Calculated properties

Within r²SCAN, Au$_{2}$GaSi$_{2}$ [R$\bar{3}$m, no. 166] (NM calculation) is found to have a ΔE$_{f}$ of 0.10 eV per atom.
N$_{5}$PrWZn$_{3}$ [P2$_{1}$, no. 4] was studied in r²SCAN, where its ΔE$_{f}$ equals -0.56 eV per atom.
CaGeBi2 [I-42d] was studied in r2SCAN+rVV10, where its ΔE$_{f}$ equals -0.17 eV per atom.
HfTa$_{2}$W$_{4}$ [C2/m, no. 12] was studied in r²SCAN, where its ΔE$_{f}$ equals 0.01 eV per atom.
Within r2SCAN+rVV10, CSb$_{7}$ [P2/m, no. 10] is found to have a ΔE$_{f}$ of 0.09 eV per atom.
Within r2SCAN+rVV10, As$_{3}$Ca$_{5}$ [P6$_{3}$/mcm, no. 193] is found to have a ΔE$_{f}$ of -1.33 eV per atom.
Within r2SCAN+rVV10, MgCdSe2 [Pna21] is found to have a ΔE$_{f}$ of -1.09 eV per atom.
Within HSE06, ordered Ba$_{0.5}$Ca$_{0.5}$ReO$_3$ [P4$_2$/nmc] is found to have a ΔE$_{f}$ of -2.11 eV per atom.